Calculated properties

| Compound | Space group | Case | Functional | Result |
|---|---|---|---|---|
| Ca3LaP3 | R3c | - | r2SCANh | mean atomic volume 24.8 Å³ per atom |
| Al2SeO6 | P42/mnm | - | HSE06 | enthalpy of formation -1.95 eV atom⁻¹ |
| AgBS2 | I-42d | - | r2SCAN | mean atomic volume 16.1 Å³ per atom |
| Nb4N5 | I4/m | rhodium dissolved at low concentration | r2SCAN | Nb-site substitutional solution enthalpy of Rh 1.96 eV; ΔH_sol(Rh on Nb site) at saturation 1.96 eV; Rh_Nb defect relaxation volume ΔV_rel 0.2 Å3; binding energy between a vacancy and substitutional rhodium on the niobium site 0.44 eV |